First-principles data

Task: estimate the r2SCAN+U result for a (100)-oriented Ni2Sc2O7 surface (Fd-3m) (terminated by half a plane of Ni2Sc2, with O beneath, from the bulk band edges).
Answer: CBM depth below vacuum 6.22 eV

Task: estimate the HSE result for the (010) surface of Rb2Li2GeO4 (P-1) (ending in O over Rb, from the bulk band edges).
Answer: CBM depth below vacuum -0.56 eV

Q: What does HSE give for the (100) surface of TlIn3S5 (C2/m) (ending in TlS over In, from the bulk band edges)?
A: The CBM depth below vacuum is 3.96 eV.

Q: What does HSE give for a (110)-oriented MgZn2S3 surface (Cmc2_1) (MgZnS2-terminated, with MgZnS2 beneath, from the bulk band edges)?
A: The CBM depth below vacuum is 2.97 eV.

Task: estimate the HSE result for a (001)-oriented ordered Mg0.125Zn0.875O surface (Cm) (Zn2O2-terminated, with Zn2O2 and Zn2O2 beneath, from the bulk band edges).
Answer: CBM depth below vacuum 4.32 eV

Task: estimate the HSE result for a (100)-oriented surface of NaGaBr4 (sodium tetrabromogallate) (Pnma) (terminated by 2 Br, with Na beneath, from the bulk band edges).
Answer: CBM depth below vacuum 2.90 eV

Q: What does HSE give for a (101)-oriented SrMnSbF surface (P4/nmm) (Sb-terminated, with MnF beneath, from the bulk band edges)?
A: The CBM depth below vacuum is 3.47 eV.

Task: estimate the r²SCAN result for the (0001) surface of Rb2Mo3O9(SeO3) (P63) (ending in Se over RbO3, from the bulk band edges).
Answer: CBM depth below vacuum 3.22 eV

Q: What does HSE give for the (100) surface of BaSrTi2O6 (P4/mmm) (ending in BaSrO2 over Ti2O4, from the bulk band edges)?
A: The CBM depth below vacuum is 0.74 eV.

Task: estimate the HSE result for the (10-110) surface of GeAs2Te4 (R-3m) (ending in Te over As, from the bulk band edges).
Answer: CBM depth below vacuum 4.16 eV

Q: What does HSE give for the (11-20) surface of Sc6IrO12 (R-3) (ending in Sc over O, from the bulk band edges)?
A: The CBM depth below vacuum is 3.53 eV.

Task: estimate the HSE result for a (111)-oriented Cu6Fe2SnS8 surface (P-4m2) (Cu2FeSnS4-terminated, with Cu4FeS4 beneath, from the bulk band edges).
Answer: CBM depth below vacuum 4.70 eV

Q: What does r2SCAN+rVV10 give for a (101)-oriented ordered Mg0.5Cd0.5GeAs2 surface (I-4) (terminated by half a plane of As, with Mg beneath, from the bulk band edges)?
A: The CBM depth below vacuum is 3.93 eV.

Task: estimate the HSE result for a (110)-oriented AgAlTeS surface (Cc) (Ag-terminated, with Te beneath, from the bulk band edges).
Answer: CBM depth below vacuum 3.44 eV

Task: estimate the r²SCAN result for a (100)-oriented surface of Ba(OH)Br (barium hydroxide bromide) (Pnma) (Br-terminated, with O beneath, from the bulk band edges).
Answer: CBM depth below vacuum 2.08 eV

Task: estimate the r²SCAN result for the (110) surface of ullmannite-type IrSbSe (P213) (ending in Se over Ir2SbSe, from the bulk band edges).
Answer: CBM depth below vacuum 3.95 eV

Q: What does HSE give for the (11-1) surface of C4H8CuN4O8 (C2/c) (ending in O (out of HO3) over N, H, O, HO2 (out of HO3) and H, from the bulk band edges)?
A: The CBM depth below vacuum is 4.12 eV.

Task: estimate the r2SCAN+rVV10 result for a (100)-oriented surface of C2H10CdCl4N2 (ethylenediammonium tetrachlorocadmate) (P2_1/c) (H-terminated, with 2 H beneath, from the bulk band edges).
Answer: CBM depth below vacuum 2.39 eV

Q: What does HSE give for a (0001)-oriented TiP2O6F2 surface (P-3m1) (F-terminated, with P beneath, from the bulk band edges)?
A: The CBM depth below vacuum is 4.98 eV.

Q: What does r2SCAN+rVV10 give for a (100)-oriented surface of Bi2O2Se (bismuth oxyselenide) (C2/c) (Bi-terminated, with O beneath, from the bulk band edges)?
A: The CBM depth below vacuum is 3.22 eV.

Q: What does HSE give for a (100)-oriented ordered BeGeAs0.5P1.5 surface (C2) (terminated by half a plane of P, with BeGe beneath, from the bulk band edges)?
A: The CBM depth below vacuum is 4.37 eV.

Q: What does r2SCAN+rVV10 give for a (001)-oriented CsCuUSe3 surface (Cmcm) (terminated by half a plane of CsCuSe, with Se beneath, from the bulk band edges)?
A: The CBM depth below vacuum is 3.70 eV.

Q: What does HSE give for a (01-18)-oriented ordered Mg0.5Hg0.5Te surface (R3m) (terminated by MgTe (out of MgHgTe2), with MgHgTe2 beneath, from the bulk band edges)?
A: The CBM depth below vacuum is 4.85 eV.

Measurements on Ag2S (P21/c) find an electron affinity of 3.66 eV.
Task: estimate the r²SCAN result for the (102) surface of Ag2S (Cmcm) (ending in Ag2S over Ag2S, from the bulk band edges).
Answer: CBM depth below vacuum 4.23 eV